Calculated properties

r²SCAN+rVV10 run on B20 AlPt finished: density ρ = 12.80 g cm⁻³, cohesion energy = 6.02 eV per atom, electronic density of states at the Fermi level N(E_F) = 0.138 per eV per atom; vs lab value: density 12.8 g/cm³ (X-ray)
r²SCAN+U run on BaO2V [P4/mmm] finished: density ρ = 5.81 g cm⁻³, energy above the convex hull of competing phases = 140 meV atom⁻¹